DFT results

1. A15 trichromium silicide: MS1 DOS near EF (about ±0.4 eV) 0.640 states/eV per atom
2. MnRh₆Al₅ (space group Cmmm, No. 65): PBEsol E_form -0.95 eV atom⁻¹
3. rocksalt tin telluride, Ru_Sn, substituted fraction x = 1/16: TM calculated energy gap between occupied and unoccupied states 0.000 eV
4. ordered MoS₁.₅Te₀.₅ (space group C2/m, No. 12), neutral Mo_Te, vs. pure elements, 24 atoms/cell: r²SCAN (remark: doubtful: it includes the strain energy of another functional's geometry) formation enthalpy 3.89 eV
5. NaHCl₂ (space group Pnnm, No. 58): LDA (remark: doubtful) directional harmonic mean hole mass ⟨1/mh*⟩⁻¹ 1.422 m_e
6. Al₈As₃PSb₄ (space group C2, No. 5): r²SCAN E_form -0.43 eV atom⁻¹
7. BaMg2AgGa (space group I4mm), (100) surface, 4.7 Å film: HSE06 work function φ 2.59 eV
8. (001)-oriented TaPt₂ surface (space group Immm, No. 71), 12.7 Å slab: r2SCAN+SOC surface formation energy 2.47 J m-2
9. chalcopyrite magnesium silicon arsenide, substitutional vanadium impurity at the Mg site, substituted fraction x = 1/10: r²SCAN net spin magnetisation per cell 3 μ_B, maximum site-projected spin moment 2.482 μ_B
10. LaPdSiGe (space group Amm2, No. 38): r²SCAN mean bond length at the Si site for 3-fold coordination 2.484 angstrom
11. (001)-oriented PtPS surface (space group P2₁3, No. 198), 8.7 Å slab: PBEsol DOS near EF (about ±0.2 eV) 0.335 states/eV per atom
12. SrPtO₃ (space group Cmcm, No. 63): r²SCAN unit cell dimension a 3.205 angstrom, lattice parameter b 10.28 angstrom, lattice parameter c 7.560 angstrom
13. Zr₂RhCo (space group Cmcm, No. 63): PBEsol volume 16.8 A^3/atom
14. YRhBi₂ (space group C2/m, No. 12): SOGGA (remark: doubtful: it includes the strain energy of another functional's geometry) E_form -0.59 eV atom⁻¹
15. Rh₃BSn (space group I4/mcm, No. 140): PBEsol DOS near EF (about ±0.4 eV) 0.469 states/eV per atom
16. K₂Li₄LuScSb₄ (space group C2/m, No. 12): MS1 (remark: doubtful: it includes the strain energy of another functional's geometry) E_form -0.73 eV atom⁻¹
17. (110)-oriented indium phosphide surface, 10.4 Å slab: GW (G0W0@PBEsol) calculated smallest valence-to-conduction band gap at the same k-point 1.834 eV [measured: bulk InP (cubic (-43m), F-43m): band gap 1.35 eV]
18. (100)-oriented In₂GaAl₂Sb₅ surface (space group I4̄m2, No. 119), 4.5 Å slab: PBEsol+D3 E_vac − E_VBM 4.75 eV
19. Sc₂NO (space group R3̄m, No. 166), Zr_Sc, substituted fraction x = 1/26: HSE06 DOS near EF (about ±0.4 eV) 0.212 states/eV per atom
20. (0001)-oriented Cr₃N₂ surface (space group R3̄c, No. 167), 9.4 Å slab: LDA work function φ 5.96 eV
21. (010)-oriented La₂OS₂ surface (space group Cmc2₁, No. 36), 15.3 Å slab: PBEsol+D3 conduction band minimum below the vacuum level 2.58 eV
22. YHfSb (space group P4/nmm, No. 129): PBEsol bulk modulus K 93 GPa
23. (100)-oriented Ga₃N₂P surface (space group Imm2, No. 44), 10.2 Å slab: r2SCAN+D3(BJ) E_vac − E_VBM 5.65 eV
24. SrScSb (space group P4/nmm): HISS DOS near EF (about ±0.4 eV) 0.428 states/eV per atom